Crystal & Symmetry & Case & Theory & Remark & Result \\
\hline
GaAl$_2$As$_3$ & I-4m2, #119 & - & r2SCAN & - & cell length a 4.014 angstrom; unit cell dimension c 17.01 angstrom; ρ 4.223 g/cc; average nearest-neighbor distance 2.455 angstrom; minimum first-shell distance around Ga 2.459 angstrom; maximum first-shell bond length around gallium 2.459 angstrom \\
ZrPt2SSe5 & Cm & - & r²SCAN+rVV10 & - & ΔH$_f$ -0.78 eV per atom \\
Rb$_4$SeTe & R-3m, #166 & - & evGW0@r²SCAN & - & calculated E$_g$ (direct) 3.708 eV \\
Al$_2$TeS & C2/m, #12 & - & r²SCAN+D3(BJ) & - & hole effective mass m$_h$* harmonically averaged over directions 0.569 m₀; ω$_{max}$(Γ) of the simulation cell 465.0 cm^-1; formation energy referenced to the P-3m1 phases of AlTe and AlS 39.88 meV per atom \\
Li$_3$CrMo$_2$O$_6$ & C2/m, #12 & - & PBEsol & not the ground state; doubtful & incompressibility 152 GPa \\
RuAlCl$_6$ & R-3m, #166 & under uniaxial strain of +2% in the [0001] direction & r²SCAN+rVV10 & not the ground state & highest spin magnetic moment among all atomic sites 0.765 μB; energy difference ΔE with respect to the unstrained lattice 2.646 meV per atom; uniaxial stress (tension positive) 1.418 GPa \\
LiAuC$_2$ & P-6m2, #187 & - & SOGGA & - & ΔH$_f$ 0.37 eV per atom \\
BaAuZn$_2$Ga & Imm2, #44 & - & PBEsol & - & cell volume per atom 21.7 Å³ per atom \\
ZrSnO$_4$ & I-4m2, #119 & biaxial ε$_∥$ = +1.6%, (001) plane & B3PW91 & - & calculated E$_g$ (direct) 5.383 eV \\
KSrPdAg & Amm2 & - & OFR2 & - & D(E) averaged from about 0.2 eV below to about 0.2 eV above E$_F$ 0.316 states/eV per atom; average electron speed at the Fermi level 3.781 10⁵ m/s \\
Mg$_3$La & P6$_3$/mmc, #194 & - & r²SCAN+SOC & - & D(E) averaged from about 0.2 eV below to about 0.2 eV above E$_F$ 0.883 states/eV per atom \\
NaKTl2Br4 & Cmmm & - & MACE-MPA-0 (machine-learned potential) & - & ΔH$_f$ -1.39 eV per atom \\
Cs$_2$BaH$_4$ & I4/mmm, #139 & - & PET-MAD-S 1.6+D3(BJ) (machine-learned potential) & - & cell volume per atom 29.8 Å³ per atom \\
SrMg2H6 & P4/mmm & at 12 GPa & N12 & - & low-frequency dielectric constant 11.1 \\
Li$_2$TaNbO$_6$ & R3, #146 & - & PET-OMAD-S (machine-learned potential) & - & incompressibility 120 GPa \\
TaRuN$_2$ & P321, #150 & - & HSE06 & - & cell volume per atom 10.9 Å³ per atom \\